DFT results

We ran HSE06+D3 on AlAuSnTe₄ [C2] and found that its total magnetic moment per atom is 0.00 μB per atom.
When Ni3Pt3Rh4Ir2O18 [P3] is calculated with r2SCAN+U (remark: the magnetic order is undecided), the total magnetic moment per atom is 0.20 μB per atom.
We ran DFT (PBEsol) on Ca₄IrLa [I4/m] and found that its total magnetic moment per atom is 0.00 μB per atom.
We ran r2SCAN+rVV10 on La₂O₄TeTh [P4/mmm] and found that its total magnetic moment per atom is 0.00 μB per atom.
We ran hybrid DFT (HSE06) on K₄Sb₁₀Sn₆Zn₇ [R3m] and found that its total magnetic moment per atom is 0.00 μB per atom.
When Al₃GaO₆ [Ia3̄] is calculated with DFT (r2SCAN), the total magnetic moment per atom is 0.00 μB per atom.
When Cl₄CsGa₂LiSe₂ [P1] is calculated with hybrid DFT (HSE06), the total magnetic moment per atom is 0.00 μB per atom.
We ran r2SCAN+rVV10 on CuHg2CdGaTe5 [C2221] and found that its total magnetic moment per atom is 0.00 μB per atom.